Crystal & Case & Functional & Remark & (+5/+4) charge transition level above the VBM of amorphous InGaZnO$_4$ [eV] \\
\hline
N on O's site near the interface of amorphous SiO2 on amorphous InGaZnO4 (model 2) & 6.4 Å into the amorphous InGaZnO4 from interface 1 & HISS & one site in one model; includes a wider rearrangement of the stack; an unsure charge correction; the same calculation in HSE06 missed its lab check & 1.26 \\